DFT results

At the DFT-PBEsol level, the band of the antisymmetric Ti-N stretch of N bonded to two C, Ir and Ti (mixed with the skeletal bend at N bonded to two C, Ir and Ti; one mode per cell) at the reacting site after the step Ti(NMe2)4 → Ti(NMe2)3* + NMe2* on adsorbate-free Ir(111) (1.0 nm² cell) (remark: such values missed their lab check in r2SCAN+rVV10; the product may have lower forms) shows a harmonic vibrational wavenumber ν̃ of 539 cm⁻¹.